First-principles data

compound, symmetry, system, functional, result
Mn4FeRu3Ni4Ga4, P-43m, uniaxially strained by +0.75% along [111], DFT (r2SCAN), DOS near E_F (about ±0.4 eV) 0.519 states/eV per atom; spin polarization near the Fermi level 61.39 %; max. atomic spin moment m_s 3.442 Bohr magnetons; strain energy per atom 0.681 meV/atom; longitudinal stress in uniaxial tension (+) or compression (−) 2.251 GPa
Zr5PtFe4, P4/mmm, no spin, rMS-RPBEl, DOS near E_F (about ±0.4 eV) 0.635 states/eV per atom; energy relative to the ferromagnetically initialized state 68.81 meV per Fe atom
Ru3Ir, P3m1, "-3.6% biaxial strain in the (0001) plane, other dimensions held", DFT (r2SCAN), DOS near E_F (about ±0.4 eV) 0.736 states/eV per atom; strain energy per atom 107.1 meV/atom; average in-plane stress (σ_xx + σ_yy)/2 (tensile > 0) -38.46 GPa
AgCu3Se2, C2/m, -, DFT (r2SCAN), DOS near E_F (about ±0.4 eV) 0.112 states/eV per atom